Computed values

reaction in which H2O2 oxidizes the Si-Si bond of the silicon model cluster Si(SiH3)(OH)2-SiH3 in water, with 6 extra water molecules treated explicitly, 1 mol L⁻¹ etchant, oxidation via a multistep mechanism; LC-ωPBE-D3(BJ)/SMD//B3LYP-D4 (remark: this method missed its lab check; the change with temperature is unreliable); log10 of the Eyring rate per bond in s⁻¹ (80 °C, 1 mol/L of etchant): -5.1
aqueous cleavage of the Si-H bond of Si(OH)-H on an edge of a ten-atom cage cut from silicon and capped with H, as on a (100) face (a cluster model of silicon) by HF2⁻ with NH4⁺, explicit solvation by 3 extra waters, 1 molar etchant in preassociated form, direct channel, not via an adduct; LC-ωPBE-D3(BJ)/SMD//B3LYP-D4 (remark: this method missed its lab check; the change with temperature is unreliable); log10 of the Eyring rate per bond in s⁻¹ (80 °C, 1 mol/L of preassociated etchant): -2.7
aqueous cleavage of the Si-H bond of Si-H on the dimer of a nine-atom cage cut from Si(100) and capped with H (a cluster model of silicon) by water (helped by NH3), associative pathway, 3 additional explicit waters, etchant concentration 1 mol/L; r2SCAN-D4/SMD//B3LYP-D4 (remark: this method missed its lab check; the change with temperature is unreliable); log10 of the Eyring rate per bond in s⁻¹ (80 °C, 1 mol/L of etchant): -2.1
Ge–H oxidation in Ge(SiH3)(OH)2–H (SiGe cluster model) by H2O2(aq), with 3 extra water molecules treated explicitly, 1 mol L⁻¹ etchant, oxidation via a multistep mechanism; LC-ωPBE-D3(BJ)/SMD//B3LYP-D4 (remark: this method missed its lab check; the change with temperature is unreliable; ωB97M-V's barriers for Ge and SiGe are far above those from measured etch rates); log10 of the Eyring rate per bond in s⁻¹ (80 °C, 1 mol/L of etchant): -13.9
Ge–Ge bond cleavage in GeH2(OH)-GeH3 (Ge cluster model) by H2O, assisted by H3PO4, in aqueous solution, 3 additional explicit water molecules, 1 M etchant, direct pathway without adduct formation; r2SCAN-D4/SMD//B3LYP-D4 (remark: this method missed its lab check; the change with temperature is unreliable; ωB97M-V's barriers for Ge and SiGe are far above those from measured etch rates); log10 of the Eyring rate per bond in s⁻¹ (80 °C, 1 mol/L of etchant): -10.2; log10 of the Eyring rate per bond in s⁻¹ (160 °C, 1 mol/L of etchant): -7.8
the aqueous oxidation of the Ge-Ge bond of Ge(GeH3)2(OH)-GeH3 (a cluster model of germanium) by peracetic acid, 3 further explicit waters, etchant at 1 mol/L, one-step oxidation; ωB97M-V/C-PCM//B3LYP-D4 (remark: this method missed its lab check; the change with temperature is unreliable; ωB97M-V's barriers for Ge and SiGe are far above those from measured etch rates); log10 of the Eyring rate per bond in s⁻¹ (80 °C, 1 mol/L of etchant): -7.0
Si nitride Si-N scission by HF (Si(OH)3-NHSiH3 cluster, aqueous phase), without additional explicit water molecules, etchant 1 mol L⁻¹, associative route; PBE0-D3(BJ)/SMD//B3LYP-D4 (remark: this method missed its lab check; the change with temperature is unreliable; ωB97M-V's Si-N barriers are far below those from measured etch rates); log10 of the Eyring rate per bond in s⁻¹ (80 °C, 1 mol/L of etchant): 4.4
the aqueous cleavage of the Al-N bond of Al(NH2)2(NH3)-NHAl(NH2)2(NH3) (a cluster model of AlN) by HCl, 3 further explicit waters, etchant at 1 mol/L, its parts already together, direct path with no adduct; PBE0-D3(BJ)/SMD//B3LYP-D4 (remark: this method missed its lab check; the change with temperature is unreliable; the metal has fewer neighbors than in many solids, so may react far more easily than its film; the metal may hold too few waters; ωB97M-V's barriers on metals are below measured ones; forms with a further bridge, which can be much lower, were left out); log10 of the Eyring rate per bond in s⁻¹ (80 °C, 1 mol/L of preassociated etchant): -2.9
aqueous Si-O scission with F⁻ as the etching species (SiF3-OSi(OH)3 cluster for SiO2), without additional explicit water molecules, etchant 1 mol L⁻¹, associative route; LC-ωPBE-D3(BJ)/SMD//B3LYP-D4 (remark: this method missed its lab check; the change with temperature is unreliable; rough, as its top isn't a saddle; with so few waters the barrier may be far off); log10 of the Eyring rate per bond in s⁻¹ (80 °C, 1 mol/L of etchant): -8.9
aqueous oxidation of the Si-H bond of Si-H on the dimer of a nine-atom cage cut from Si(100) and capped with H (a cluster model of silicon) by H2O2 with NH3, 3 extra waters included explicitly, relative to the preassociated etchant at 1 M, multistep oxidation path; PBE0-D3(BJ)/SMD//B3LYP-D4 (remark: this method missed its lab check; the change with temperature is unreliable); log10 of the Eyring rate per bond in s⁻¹ (80 °C, 1 mol/L of preassociated etchant): -3.1
aqueous-phase silicon–germanium bond oxidation of SiH3-GeH3 (a model cluster for SiGe) with H2O2 as the oxidant and F⁻ present, 3 extra waters included explicitly, relative to the preassociated etchant at 1 M, multistep oxidation path; LC-ωPBE-D3(BJ)/SMD//B3LYP-D4 (remark: this method missed its lab check; the change with temperature is unreliable; ωB97M-V's barriers for Ge and SiGe are far above those from measured etch rates); log10 of the Eyring rate per bond in s⁻¹ (80 °C, 1 mol/L of preassociated etchant): -7.1
acidic Sn–O hydrolysis (cluster: Sn(OH)2F-OSn(OH)3, model for: SnO2, etchant: aq. H3O⁺), 3 extra explicit H2O, [etchant] = 1 M, hydrolysis pathway; PBE0-D3(BJ)/SMD//B3LYP-D4 (remark: this method missed its lab check; the change with temperature is unreliable; the metal has fewer neighbors than in many solids, so may react far more easily than its film; the metal may hold too few waters; ωB97M-V's barriers on metals are below measured ones; forms with a further bridge, which can be much lower, were left out); log10 of the Eyring rate per bond in s⁻¹ (80 °C, 1 mol/L of etchant): 5.7; log10 of the Eyring rate per bond in s⁻¹ (160 °C, 1 mol/L of etchant): 6.9
H2SO5 oxidation of the Ge–Ge linkage of Ge(GeH3)3-GeH3 (a molecular model of germanium) in water, 3 more explicit waters, c(etchant) = 1 mol/L, etchant preassembled, oxidation in one step; PBE0-D3(BJ)/SMD//B3LYP-D4 (remark: this method missed its lab check; the change with temperature is unreliable; ωB97M-V's barriers for Ge and SiGe are far above those from measured etch rates); log10 of the Eyring rate per bond in s⁻¹ (80 °C, 1 mol/L of preassociated etchant): -7.0; log10 of the Eyring rate per bond in s⁻¹ (130 °C, 1 mol/L of preassociated etchant): -5.6
HO2⁻-mediated oxidation of the Si-Si bond of SiH3-SiH3 (cluster model for Si) in water, with 2 extra water molecules treated explicitly, 1 mol L⁻¹ etchant, oxidation via a multistep mechanism; ωB97M-V/C-PCM//B3LYP-D4 (remark: this method missed its lab check; the change with temperature is unreliable); log10 of the Eyring rate per bond in s⁻¹ (80 °C, 1 mol/L of etchant): 4.6
the aqueous cleavage of the Si-N bond of SiF3-N(SiH3)2 (a cluster model of silicon nitride) by HF, no further explicit waters, etchant at 1 mol/L, associative path; PBE0-D3(BJ)/SMD//B3LYP-D4 (remark: this method missed its lab check; the change with temperature is unreliable; ωB97M-V's Si-N barriers are far below those from measured etch rates); log10 of the Eyring rate per bond in s⁻¹ (80 °C, 1 mol/L of etchant): -1.9
the aqueous cleavage of the Si-C bond of Si(OH)3-CH2F (a cluster model of a low-k film, as made or after a plasma) by F⁻, 3 further explicit waters, etchant at 1 mol/L, associative path; r2SCAN-D4/SMD//B3LYP-D4 (remark: this method missed its lab check; the change with temperature is unreliable); log10 of the Eyring rate per bond in s⁻¹ (80 °C, 1 mol/L of etchant): -6.8
the aqueous cleavage of the Si-H bond of Si(SiH3)2F-H (a cluster model of silicon) by acid hydrolysis with H3O⁺, 3 further explicit waters, etchant at 1 mol/L, associative path; DLPNO-CCSD(T)/CBS//B3LYP-D4 plus ωB97M-V/SMD solvation (remark: this method missed its lab check; the change with temperature is unreliable; probably too high, as the hydronium must stay beside the bond); log10 of the Eyring rate per bond in s⁻¹ (80 °C, 1 mol/L of etchant): -6.4; log10 of the Eyring rate per bond in s⁻¹ (160 °C, 1 mol/L of etchant): -4.6
NH3-facilitated reaction of water with Si(OH)3-H that breaks the Si–H bond in aqueous solution, associative pathway, 3 additional explicit waters, etchant concentration 1 mol/L; DLPNO-CCSD(T)/CBS//B3LYP-D4 plus ωB97M-V/SMD solvation (remark: this method missed its lab check; the change with temperature is unreliable); log10 of the Eyring rate per bond in s⁻¹ (80 °C, 1 mol/L of etchant): -2.2
hydrolysis of the Si–Ge bond in the SiGe cluster model Si(GeH3)(OH)2-GeH3 by H2O in aqueous solution, +6 explicit H2O, pure H2O, associative; PBE0-D3(BJ)/SMD//B3LYP-D4 (remark: this method missed its lab check; the change with temperature is unreliable; ωB97M-V's barriers for Ge and SiGe are far above those from measured etch rates); log10 of the Eyring rate per bond in s⁻¹ (80 °C, in pure water): 1.3; log10 of the Eyring rate per bond in s⁻¹ (160 °C, in pure water): 1.4
aqueous cleavage of the Si-H bond of SiH2(CH3)-H (a cluster model of hydrogen-rich SiC or SiCO) by F⁻, associative pathway, 3 additional explicit waters, etchant concentration 1 mol/L; r2SCAN-D4/SMD//B3LYP-D4 (remark: this method missed its lab check; the change with temperature is unreliable); log10 of the Eyring rate per bond in s⁻¹ (80 °C, 1 mol/L of etchant): -1.9
W-O bond breaking by HF2⁻(aq) in WO3 modeled as a WO2(OH)-OWO2OH cluster, plus 4 explicit H2O, etchant conc. 1 M, route beginning with attachment of the incoming group to the metal; LC-ωPBE-D3(BJ)/SMD//B3LYP-D4 (remark: this method missed its lab check; the change with temperature is unreliable; the metal has fewer neighbors than in many solids, so may react far more easily than its film; the metal may hold too few waters; ωB97M-V's barriers on metals are below measured ones; forms with a further bridge, which can be much lower, were left out); log10 of the Eyring rate per bond in s⁻¹ (80 °C, 1 mol/L of etchant): 5.1
the aqueous cleavage of the Si-O bond of SiF3-OSiH3 (a cluster model of SiO2) by F⁻, 4 further explicit waters, etchant at 1 mol/L, associative path; r2SCAN-D4/SMD//B3LYP-D4 (remark: this method missed its lab check; the change with temperature is unreliable); log10 of the Eyring rate per bond in s⁻¹ (80 °C, 1 mol/L of etchant): 8.3
the aqueous cleavage of the Si-O bond of Si-OH at a corner of the cube Si8O12, whose other corners bear H (a cluster model of SiO2) by water, 3 further explicit waters, in pure water, associative path; r2SCAN-D4/SMD//B3LYP-D4 (remark: this method missed its lab check; the change with temperature is unreliable); log10 of the Eyring rate per bond in s⁻¹ (80 °C, in pure water): -1.0; log10 of the Eyring rate per bond in s⁻¹ (160 °C, in pure water): -0.2
aqueous oxidation of the Si-H bond of SiF3-H by peracetic acid with HF, 3 extra waters included explicitly, relative to the preassociated etchant at 1 M, multistep oxidation path; PBE0-D3(BJ)/SMD//B3LYP-D4 (remark: this method missed its lab check; the change with temperature is unreliable); log10 of the Eyring rate per bond in s⁻¹ (80 °C, 1 mol/L of preassociated etchant): 1.3
acidic Si–O hydrolysis (cluster: Si(OH)3-OSi(OSiH3)3, model for: SiO2, etchant: aq. H3O⁺), associative pathway, 3 additional explicit waters, etchant concentration 1 mol/L; r2SCAN-D4/SMD//B3LYP-D4 (remark: this method missed its lab check; the change with temperature is unreliable; probably too high, as the hydronium must stay beside the bond); log10 of the Eyring rate per bond in s⁻¹ (80 °C, 1 mol/L of etchant): -1.3; log10 of the Eyring rate per bond in s⁻¹ (160 °C, 1 mol/L of etchant): -0.8
Si-O bond cleavage in Si(OH)3-OH by HF in aqueous solution, associative pathway, 4 additional explicit waters, etchant concentration 1 mol/L; LC-ωPBE-D3(BJ)/SMD//B3LYP-D4 (remark: this method missed its lab check; the change with temperature is unreliable); log10 of the Eyring rate per bond in s⁻¹ (80 °C, 1 mol/L of etchant): 1.8
attack of H3PO4 on SiF3-OZr(OH)3 (a cluster representing zirconium silicate) that breaks the Si–O bond in water, associative pathway, 3 additional explicit waters, etchant concentration 1 mol/L; ωB97M-V/C-PCM//B3LYP-D4 (remark: this method missed its lab check; the change with temperature is unreliable; rough, as its top isn't a saddle; the metal has fewer neighbors than in many solids, so may react far more easily than its film; the metal may hold too few waters; forms with a further bridge, which can be much lower, were left out); log10 of the Eyring rate per bond in s⁻¹ (80 °C, 1 mol/L of etchant): 3.8; log10 of the Eyring rate per bond in s⁻¹ (160 °C, 1 mol/L of etchant): 5.6
Si-Ge bond breaking by HF2⁻(aq) in SiGe modeled as a SiH2(GeH3)-GeH3 cluster, 1 explicit waters beyond the reactants, c(etchant) = 1 mol/L, associative; PBE0-D3(BJ)/SMD//B3LYP-D4 (remark: this method missed its lab check; the change with temperature is unreliable; a lower path may exist; with so few waters the barrier may be far off; ωB97M-V's barriers for Ge and SiGe are far above those from measured etch rates); log10 of the Eyring rate per bond in s⁻¹ (80 °C, 1 mol/L of etchant): -3.5
the aqueous cleavage of the Si-Si bond of SiH3-SiH3 (a cluster model of silicon) by OH⁻, no further explicit waters, etchant at 1 mol/L, associative path; r2SCAN-D4/SMD//B3LYP-D4 (remark: this method missed its lab check; the change with temperature is unreliable; the vibrations don't confirm a saddle; with so few waters the barrier may be far off); log10 of the Eyring rate per bond in s⁻¹ (80 °C, 1 mol/L of etchant): 8.4
Si(OSiH3)2(NH2)-NHSiH3 + H2PO4⁻ reaction in water (Si–N cleavage, silicon oxynitride cluster model), associative pathway, 3 additional explicit waters, etchant concentration 1 mol/L; ωB97M-V/C-PCM//B3LYP-D4 (remark: this method missed its lab check; the change with temperature is unreliable; probably overstates the barrier, as another protonated group would leave first; ωB97M-V's Si-N barriers are far below those from measured etch rates); log10 of the Eyring rate per bond in s⁻¹ (80 °C, 1 mol/L of etchant): 4.4; log10 of the Eyring rate per bond in s⁻¹ (160 °C, 1 mol/L of etchant): 3.9
B-N bond hydrolysis (aq) of the BN cluster model B(OH)2-NHBH2, +3 explicit H2O, pure H2O, associative; ωB97M-V/C-PCM//B3LYP-D4 (remark: this method missed its lab check; a lower path may exist); log10 of the Eyring rate per bond in s⁻¹ (25 °C, in pure water): -7.5
the aqueous cleavage of the Si-O bond of Si(OH)F2-OH by HF with H3PO4, 3 further explicit waters, etchant at 1 mol/L, its parts already together, associative path; LC-ωPBE-D3(BJ)/SMD//B3LYP-D4 (remark: this method missed its lab check; the change with temperature is unreliable); log10 of the Eyring rate per bond in s⁻¹ (80 °C, 1 mol/L of preassociated etchant): 5.9; log10 of the Eyring rate per bond in s⁻¹ (160 °C, 1 mol/L of preassociated etchant): 5.3